MgNiGe (Pnma) ((100) top surface, current along [010], single crystal with fully diffuse surfaces) was studied in r2SCAN + a Boltzmann size-effect model (remark: not checked against measurements; its bulk resistivity comes from a calculation that missed its lab check), where its film resistivity ρ at t = 5 nm, T = 295 K equals 20.3 μΩ-cm, its film resistivity ρ at t = 10 nm, T = 295 K equals 16.4 μΩ-cm and its film resistivity ρ at t = 20 nm, T = 295 K equals 14.4 μΩ-cm.
Within r2SCAN + a Boltzmann size-effect model, CrB-type ScSi (monocrystalline with (001) top facet, current flow along [100], zero surface specularity) (remark: not checked against measurements; its bulk resistivity comes from a calculation that missed its lab check) is found to have a film resistivity ρ at t = 5 nm, T = 295 K of 116 μΩ-cm, a film resistivity ρ at t = 10 nm, T = 295 K of 82.3 μΩ-cm and a film resistivity ρ at t = 20 nm, T = 295 K of 64.2 μΩ-cm.
Within PBEsol + a Boltzmann size-effect model, CsCl-type LiPb (monocrystalline with (001) top facet, current flow along [100], zero surface specularity) (remark: not checked against measurements; its bulk resistivity comes from a calculation that missed its lab check; the phonons aren't converged; the lattice has imaginary phonons at 295 K in one or more functionals) is found to have a film resistivity ρ at t = 5 nm, T = 295 K of 16.8 μΩ-cm, a film resistivity ρ at t = 10 nm, T = 295 K of 14.7 μΩ-cm and a film resistivity ρ at t = 20 nm, T = 295 K of 13.6 μΩ-cm.
Within r2SCAN + a Boltzmann size-effect model, antifluorite Ir₂P (monocrystalline with (111) top facet, current flow along [101̄], zero surface specularity) (remark: not checked against measurements; its bulk resistivity comes from a calculation that missed its lab check; the lattice has imaginary phonons at 295 K in one or more functionals) is found to have a film resistivity ρ at t = 5 nm, T = 295 K of 13.3 μΩ-cm, a film resistivity ρ at t = 10 nm, T = 295 K of 8.84 μΩ-cm and a film resistivity ρ at t = 20 nm, T = 295 K of 6.35 μΩ-cm.
SrPt₃Al₂ (#191) (monocrystalline with (0001) top facet, current flow along [112̄0], zero surface specularity) was studied in PBEsol + a Boltzmann size-effect model (remark: not checked against measurements; its bulk resistivity comes from a calculation that missed its lab check; the lattice has imaginary phonons at 295 K in one or more functionals), where its film resistivity ρ at t = 5 nm, T = 295 K equals 50.5 μΩ-cm, its film resistivity ρ at t = 10 nm, T = 295 K equals 40.0 μΩ-cm and its film resistivity ρ at t = 20 nm, T = 295 K equals 33.7 μΩ-cm.
Within r2SCAN + a Boltzmann size-effect model, AuGa₂ (#225) (monocrystalline with (110) top facet, current flow along [11̄0], zero surface specularity) (remark: not checked against measurements; its bulk resistivity comes from a calculation that missed its lab check) is found to have a film resistivity ρ at t = 5 nm, T = 295 K of 19.7 μΩ-cm, a film resistivity ρ at t = 10 nm, T = 295 K of 15.1 μΩ-cm and a film resistivity ρ at t = 20 nm, T = 295 K of 12.6 μΩ-cm.
body-centered cubic Mg (orientation-averaged, single crystal, diffuse surface scattering (p = 0)) was studied in r2SCAN + a Boltzmann size-effect model (remark: the phonons aren't converged; the lattice has imaginary phonons at 295 K in one or more functionals), where its film resistivity ρ at t = 5 nm, T = 295 K equals 14.5 μΩ-cm, its film resistivity ρ at t = 10 nm, T = 295 K equals 10.5 μΩ-cm, its film resistivity ρ at t = 20 nm, T = 295 K equals 8.30 μΩ-cm and its film resistivity ρ at t = 50 nm, T = 295 K equals 6.92 μΩ-cm.
Within r2SCAN + a Boltzmann size-effect model, Al₂Y (#227) (monocrystalline with (111) top facet, current flow along [101̄], zero surface specularity) (remark: not checked against measurements; its bulk resistivity comes from a calculation that missed its lab check) is found to have a film resistivity ρ at t = 5 nm, T = 295 K of 43.4 μΩ-cm, a film resistivity ρ at t = 10 nm, T = 295 K of 36.2 μΩ-cm and a film resistivity ρ at t = 20 nm, T = 295 K of 32.1 μΩ-cm.
B2 ScAl (Pm-3m) ((111) top surface, current along [10-1], single crystal with fully diffuse surfaces) was studied in r2SCAN + a Boltzmann size-effect model (remark: not checked against measurements; its bulk resistivity comes from a calculation that missed its lab check), where its film resistivity ρ at t = 5 nm, T = 295 K equals 31.1 μΩ-cm, its film resistivity ρ at t = 10 nm, T = 295 K equals 23.2 μΩ-cm and its film resistivity ρ at t = 20 nm, T = 295 K equals 18.8 μΩ-cm.
LiBi (P4/mmm) ((001) top surface, current along [100], single crystal with fully diffuse surfaces) was studied in r2SCAN + a Boltzmann size-effect model (remark: not checked against measurements; its bulk resistivity comes from a calculation that missed its lab check), where its film resistivity ρ at t = 5 nm, T = 295 K equals 11.9 μΩ-cm, its film resistivity ρ at t = 10 nm, T = 295 K equals 10.9 μΩ-cm and its film resistivity ρ at t = 20 nm, T = 295 K equals 10.4 μΩ-cm.
WC-type MoP (monocrystalline with (101̄1) top facet, current flow along [1̄21̄0], zero surface specularity) was studied in r2SCAN + a Boltzmann size-effect model (remark: not checked against measurements; its bulk resistivity comes from a calculation that missed its lab check), where its film resistivity ρ at t = 5 nm, T = 295 K equals 24.2 μΩ-cm, its film resistivity ρ at t = 10 nm, T = 295 K equals 18.4 μΩ-cm and its film resistivity ρ at t = 20 nm, T = 295 K equals 15.3 μΩ-cm.
LiPdIn₂ (#225) (monocrystalline with (001) top facet, current flow along [110], zero surface specularity) was studied in r2SCAN + a Boltzmann size-effect model (remark: not checked against measurements; its bulk resistivity comes from a calculation that missed its lab check), where its film resistivity ρ at t = 5 nm, T = 295 K equals 19.0 μΩ-cm, its film resistivity ρ at t = 10 nm, T = 295 K equals 14.6 μΩ-cm and its film resistivity ρ at t = 20 nm, T = 295 K equals 12.1 μΩ-cm.
YNi2Ge2 (I4/mmm) ((101) top surface, current in that plane and perpendicular to [010], single crystal with fully diffuse surfaces) was studied in r2SCAN + a Boltzmann size-effect model (remark: not checked against measurements; its bulk resistivity comes from a calculation that missed its lab check), where its film resistivity ρ at t = 5 nm, T = 295 K equals 27.3 μΩ-cm, its film resistivity ρ at t = 10 nm, T = 295 K equals 22.0 μΩ-cm and its film resistivity ρ at t = 20 nm, T = 295 K equals 19.5 μΩ-cm.
Within r2SCAN + a Boltzmann size-effect model, LuPdIn (P-62m) ((10-10) top surface, current along [0001], single crystal with fully diffuse surfaces) (remark: not checked against measurements; its bulk resistivity comes from a calculation that missed its lab check; the phonons aren't converged) is found to have a film resistivity ρ at t = 5 nm, T = 295 K of 29.0 μΩ-cm, a film resistivity ρ at t = 10 nm, T = 295 K of 27.1 μΩ-cm and a film resistivity ρ at t = 20 nm, T = 295 K of 26.1 μΩ-cm.
orthorhombic Ni₃Sb ((111) surface on top, [101̄] current flow, single-crystal, purely diffuse surfaces, a the shorter of the a and b axes) was studied in r2SCAN + a Boltzmann size-effect model (remark: not checked against measurements; its bulk resistivity comes from a calculation that missed its lab check), where its film resistivity ρ at t = 5 nm, T = 295 K equals 18.2 μΩ-cm, its film resistivity ρ at t = 10 nm, T = 295 K equals 14.2 μΩ-cm and its film resistivity ρ at t = 20 nm, T = 295 K equals 12.1 μΩ-cm.
Within r2SCAN + a Boltzmann size-effect model, B19 MoIr (monocrystalline with (110) top facet, current flow along [001], zero surface specularity) (remark: not checked against measurements; its bulk resistivity comes from a calculation that missed its lab check; the phonons aren't converged) is found to have a film resistivity ρ at t = 5 nm, T = 295 K of 19.6 μΩ-cm, a film resistivity ρ at t = 10 nm, T = 295 K of 15.4 μΩ-cm and a film resistivity ρ at t = 20 nm, T = 295 K of 13.3 μΩ-cm.
Within r2SCAN + a Boltzmann size-effect model, ZrSi2-type LuGe₂ ((001)-oriented single crystal, current in the (001) plane at 90° to [100], completely diffuse boundary scattering at the surfaces) (remark: not checked against measurements; its bulk resistivity comes from a calculation that missed its lab check) is found to have a film resistivity ρ at t = 5 nm, T = 295 K of 72.6 μΩ-cm, a film resistivity ρ at t = 10 nm, T = 295 K of 59.5 μΩ-cm and a film resistivity ρ at t = 20 nm, T = 295 K of 52.5 μΩ-cm.
CaNi₂Ge₂ (#139) ((111)-oriented single crystal, current in the (111) plane at 90° to [11̄0], completely diffuse boundary scattering at the surfaces) was studied in r2SCAN + a Boltzmann size-effect model (remark: not checked against measurements; its bulk resistivity comes from a calculation that missed its lab check), where its film resistivity ρ at t = 5 nm, T = 295 K equals 27.2 μΩ-cm, its film resistivity ρ at t = 10 nm, T = 295 K equals 21.6 μΩ-cm and its film resistivity ρ at t = 20 nm, T = 295 K equals 18.9 μΩ-cm.
Within r2SCAN + a Boltzmann size-effect model, Li2IrIn (F-43m) ((111) top surface, current in that plane and perpendicular to [10-1], single crystal with fully diffuse surfaces) (remark: not checked against measurements; its bulk resistivity comes from a calculation that missed its lab check) is found to have a film resistivity ρ at t = 5 nm, T = 295 K of 17.1 μΩ-cm, a film resistivity ρ at t = 10 nm, T = 295 K of 12.6 μΩ-cm and a film resistivity ρ at t = 20 nm, T = 295 K of 10.1 μΩ-cm.
C14 ReBe₂ (orientation-averaged, single crystal, diffuse surface scattering (p = 0)) was studied in PBEsol + a Boltzmann size-effect model (remark: not checked against measurements; its bulk resistivity comes from a calculation that missed its lab check), where its film resistivity ρ at t = 5 nm, T = 295 K equals 24.7 μΩ-cm, its film resistivity ρ at t = 10 nm, T = 295 K equals 19.8 μΩ-cm, its film resistivity ρ at t = 20 nm, T = 295 K equals 17.3 μΩ-cm and its film resistivity ρ at t = 50 nm, T = 295 K equals 15.9 μΩ-cm.
CaAg (Cmcm) (averaged over orientations, single crystal with fully diffuse surfaces) was studied in RPBE + a Boltzmann size-effect model (remark: not checked against measurements; its bulk resistivity comes from a calculation that missed its lab check), where its film resistivity ρ at t = 5 nm, T = 295 K equals 26.6 μΩ-cm, its film resistivity ρ at t = 10 nm, T = 295 K equals 19.1 μΩ-cm, its film resistivity ρ at t = 20 nm, T = 295 K equals 15.0 μΩ-cm and its film resistivity ρ at t = 50 nm, T = 295 K equals 12.4 μΩ-cm.
CaCu5-type YCu5 (P6/mmm) (averaged over orientations, single crystal with fully diffuse surfaces) was studied in PBEsol + a Boltzmann size-effect model (remark: not checked against measurements; its bulk resistivity comes from a calculation that missed its lab check), where its film resistivity ρ at t = 5 nm, T = 295 K equals 22.0 μΩ-cm, its film resistivity ρ at t = 10 nm, T = 295 K equals 16.6 μΩ-cm, its film resistivity ρ at t = 20 nm, T = 295 K equals 13.7 μΩ-cm and its film resistivity ρ at t = 50 nm, T = 295 K equals 12.0 μΩ-cm.
YCu₂Si₂ (#139) ((101)-oriented single crystal, current in the (101) plane at 90° to [010], completely diffuse boundary scattering at the surfaces) was studied in r2SCAN + a Boltzmann size-effect model (remark: not checked against measurements; its bulk resistivity comes from a calculation that missed its lab check), where its film resistivity ρ at t = 5 nm, T = 295 K equals 22.2 μΩ-cm, its film resistivity ρ at t = 10 nm, T = 295 K equals 16.3 μΩ-cm and its film resistivity ρ at t = 20 nm, T = 295 K equals 13.1 μΩ-cm.
Within r2SCAN+SOC + a Boltzmann size-effect model, LiRhAl₂ (#225) (orientation-averaged, single crystal, diffuse surface scattering (p = 0)) (remark: not checked against measurements; its bulk resistivity comes from a calculation that missed its lab check) is found to have a film resistivity ρ at t = 5 nm, T = 295 K of 16.7 μΩ-cm, a film resistivity ρ at t = 10 nm, T = 295 K of 12.8 μΩ-cm, a film resistivity ρ at t = 20 nm, T = 295 K of 10.7 μΩ-cm and a film resistivity ρ at t = 50 nm, T = 295 K of 9.43 μΩ-cm.